DFT results

When the (10-10) CMoW surface (No. 164) (5.3 Å film) is calculated with r²SCAN, the surface energy is 3.06 J/m2. When Be2Mg5S8Zn (No. 5) is calculated with HSE06, the density is 2.403 g/cm³, the mean distance to the nearest neighbour is 2.242 Å, the lattice constant a is 7.712 Å, the lattice constant b is 10.72 Å, the lattice constant c is 7.714 Å and the β of the conventional cell is 90.00 °. When the (101) SSc2 surface (No. 129) (10.1 Å film) is calculated with MS-PBEl, the density of states within about 0.2 eV of the Fermi level is 0.885 states/eV per atom. When Fe substituting for Cu in Mg2NiCu (Fm-3m) (1 in 8) is calculated with r²SCAN, the substitution energy is 1.13 eV. We ran r2SCAN+rVV10 on a Si-on-Ga substitution in Al3Cu4GaY2 (No. 115) (1 in 4) and found that its substitution energy is -0.17 eV. When a N-on-O substitution (site 3 of 4) in ZnO (zinc(II) oxide) (No. 160) (25% N) is calculated with HSE06 (remark: doubtful: a missing or small moment may come from starting with too little spin, or none), the calculated widest gap near the Fermi level is 1.419 eV, the net spin moment of the cell is 0.000 μB and the largest spin moment on one atom is 0.000 μB. In the lab, undoped ZnO (phase not stated) shows a band gap of 3.2 eV (near room temperature). When a Ta-on-Nb substitution (site 3 of 3) in Nb5PtRu6 (No. 12) (1 in 10) is calculated with PBEsol, the substitution energy is -0.31 eV. When the (110) surface of Ni3AsS (Pmc21) (9.5 Å film) is calculated with PBEsol, the density of states within about 0.2 eV of the Fermi level is 0.757 states/eV per atom. We ran vdW-DF2 on Rh2ZnIn2 (P4/mbm) and found that its density of states within about 0.2 eV of the Fermi level is 0.414 states/eV per atom. We ran PBEsol on LaN2OTa (No. 57) and found that its energy of formation is -2.09 eV/atom. When AgNaPbSe2 (No. 13) is calculated with PBEsol, the energy of formation is -0.48 eV/atom. We ran PBEsol on Ti substituting for Y (site 2 of 2) in YPS (Pnma) (1 in 16) and found that its calculated gap between filled and empty levels is 0.000 eV. When Cl6KRb2Ti (No. 148) is calculated with HSE06, the net moment is 0.10 μB/atom. We ran r²SCAN on CdCo2Si (No. 65) and found that its volume is 12.3 Å³/atom. When neutral H in an interstitial position in AsFr3 (No. 194) (24-atom cell) is calculated with r²SCAN, the largest shift of a host atom is 0.236 Å. We ran BLYP on the (11-20) Ge3Sn surface (No. 148) (15.5 Å film) (remark: doubtful: it includes the strain energy of another functional's geometry) and found that its surface energy is 0.34 J/m2.